Simulation summary

Formula; Symmetry; Method; Result
Sc3ZrSn; P21/m, No. 11; r2SCAN; largest sphere-integrated spin magnetic moment 0.31 μB
PbCo3(P2O7)2; P21/c, No. 14; r2SCAN+U; "largest sphere-integrated spin magnetic moment 2.65 μB; splitting between spin-up and spin-down bands averaged over the top 1 eV of filled states 0.014 eV; mean spin splitting ⟨ΔEs⟩ of the empty bands (lowest 1 eV) 0.008 eV; min E(other magnetic orders) − min E(altermagnetic orders) 0.9 meV per magnetic atom"
Tl3CdMn2Cl9; P-3m1; r2SCAN+U+rVV10; largest sphere-integrated spin magnetic moment 4.43 μB
CuMnIrO6; P-1, No. 2; r2SCAN+U; "largest sphere-integrated spin magnetic moment 2.55 μB; min E(other magnetic orders) − min E(altermagnetic orders) -24 meV per magnetic atom"
Mn5Rh6Si; Immm; r2SCAN; largest sphere-integrated spin magnetic moment 3.94 μB
KVCl2F; P4/mmm, No. 123; r2SCAN+U; largest sphere-integrated spin magnetic moment 2.21 μB
CaCuP2O7; P-1; r2SCAN+U; largest sphere-integrated spin magnetic moment 0.77 μB
uranium tetraaluminide (UAl4); Imma, No. 74; r2SCAN; largest sphere-integrated spin magnetic moment 2.38 μB